crystal; symmetry; case; experiment; theory; remark; result
Hf2Fe3Sn; P6_3/mmc, no. 194; neutral missing hafnium atom, 36-atom cell, from the pure elements; -; mBEEF; doubtful: it includes the strain energy of another functional's geometry; ΔEf 3.20 eV
CuAg3Sn2S4Se2; P1, no. 1; -; -; r²SCAN; -; formation energy from the elements -0.33 eV/atom
WMo2Ru5; Fmm2, no. 42; -; -; r²SCAN; -; incompressibility 310 GPa
Ag2InBSe4; I-4, no. 82; titanium at the indium position, 1 in 4; -; r2SCAN+D3(BJ)-ATM; doubtful: it includes the strain energy of another functional's geometry; substitution energy -0.95 eV
Pd2In(001); Pnma, no. 62; 8.2 Å film; -; r²SCAN; -; density of electronic states g(E) within roughly 0.2 eV on either side of the Fermi level 0.364 states/eV per atom
SnBiSe3; P21/m; (010) surface, 4.0 Å film; -; GGA-PBEsol; -; ionization potential 4.65 eV
Hf4Zr2C3O2; C2; -; -; MACE-MPA-0 (machine-learned potential); -; "speed of sound (shear waves, polycrystal) 3.084 km/s; θD from elastic constants 430.4 K"
Ba2YCu4O8 (Y-124); Cmmm, no. 65; cobalt at the copper position (site 1 of 2), 25% Co; -; GGA-PBEsol; doubtful; "cell spin magnetic moment 1.998 Bohr magnetons; max. atomic spin moment ms 1.527 Bohr magnetons"
Sc2PdCu; P4/mmm, no. 123; -; -; GGA-PBEsol; -; density of electronic states g(E) within roughly 0.4 eV on either side of the Fermi level 0.782 states/eV per atom
chalcopyrite silver aluminum disulfide; I-42d, no. 122; sodium at the aluminum position, 1 in 8; -; r²SCAN; -; substitution energy 3.35 eV
Ba3Ti2MnO9; P-3m1, no. 164; -; -; HSE; -; magnetic moment 0.20 μB per atom
SrCaTi2O6; Pmc2_1, no. 26; sulfur at the oxygen position (site 4 of 4), 1 in 24; -; r2SCANh; -; "calculated largest spacing between adjacent energy levels near the Fermi level 3.389 eV; calculated gap between the highest occupied and lowest unoccupied levels 3.389 eV"
Rh2Au3Zn4; P-3m1, no. 164; -; -; GGA-PBEsol; -; formation energy from the elements -0.28 eV/atom
Nb4GaSb2(101); I4/mcm, no. 140; 6.7 Å film; -; GGA-PBEsol; -; electron work function 4.18 eV
Pb3S2Se(010); Immm, no. 71; 12.0 Å film; -; GGA-PBEsol; -; ionization potential 4.44 eV
KLaGeSe4; P2_1, no. 4; chlorine at the selenium position (site 4 of 4), 1 in 16; -; LDA; doubtful: it includes the strain energy of another functional's geometry; substitution energy -0.34 eV
KPdH(100); Cmcm, no. 63; 5.4 Å film; -; GGA-PBEsol; -; specific surface energy 0.31 J/m2
CoPd(0001); R-3m, no. 166; 8.4 Å film; -; HSE12s; doubtful: it includes the strain energy of another functional's geometry; specific surface energy 0.67 J/m2
YCu3Al2; P6/mmm, no. 191; neutral copper-on-aluminum antisite, 36-atom cell, from the pure elements; -; GGA-PBEsol; -; ΔEf 0.63 eV
Ru5Co3(11-20); P3m1, no. 156; 5.3 Å film; -; GGA-PBEsol; -; specific surface energy 3.40 J/m2
In3Ga2Te3Se2(100); I4/mmm, no. 139; 4.2 Å film; -; GGA-PBEsol; -; "mean nearest-neighbour (NN) spacing 2.676 Å; film thickness measured between the outermost atomic centers 2.933 Å; shortest interatomic distance 2.418 Å"
CsCdN3O6; R3, no. 146; neutral interstitial hydrogen atom, 33-atom cell; -; GGA-PBEsol; -; "cell spin magnetic moment 1 Bohr magnetons; max. atomic spin moment ms 0.302 Bohr magnetons"
VAl5; -; (10-10)-cut slab, about 13 Å thick ({11-20} on the underlying hexagonal axes), with Ga for the outermost Al; -; PBEsol+DMFT; -; "long-time d-shell moment in the paramagnet (maximum over sites) 3.012 Bohr magnetons; instantaneous d-shell moment (maximum over sites) 3.304 Bohr magnetons"
stannite-type AZTS; -; magnesium at the tin position, 1 in 4; -; HSE; -; "calculated largest spacing between adjacent energy levels near the Fermi level 0.908 eV; calculated gap between the highest occupied and lowest unoccupied levels 0.000 eV; max. atomic spin moment ms 0.166 Bohr magnetons"
Mg6CdZnS8; P4/mmm, no. 123; bismuth at the sulfur position (next to 6 Mg), 1 in 16; -; LDA; doubtful: it includes the strain energy of another functional's geometry; substitution energy 4.87 eV
BaRh4Sn6(001); I-42m, no. 121; 4.8 Å film; -; vdW-DF3-opt2; -; density of electronic states g(E) within roughly 0.2 eV on either side of the Fermi level 0.605 states/eV per atom
Ag3Cu2; I4/mmm, no. 139; -; -; GGA-PBEsol; -; formation energy from the elements 0.05 eV/atom
hexagonal digallium trisulfide; -; arsenic at the sulfur position (site 1 of 3), 1 in 18; undoped Ga2S3 (Cc): band gap 3.2 eV; HSE; -; "calculated largest spacing between adjacent energy levels near the Fermi level 1.307 eV; cell spin magnetic moment 1 Bohr magnetons; max. atomic spin moment ms 0.386 Bohr magnetons"
ordered Sn0.25Ge0.75; P-6m2, no. 187; -; -; HSE; -; calculated gap between the highest occupied and lowest unoccupied levels 0.028 eV
HfPtZn(100); Cmcm, no. 63; 6.5 Å film; -; r²SCAN; -; specific surface energy 2.01 J/m2
Gd2Sn2O7; Fd-3m; Sr substituting for Gd, 1 in 8; -; r²SCAN; -; "cell spin magnetic moment 48.01 Bohr magnetons; max. atomic spin moment ms 6.915 Bohr magnetons"
Ag5Cu4(010); Fmmm, no. 69; 8.1 Å film; -; optPBE-vdW; -; electron work function 4.54 eV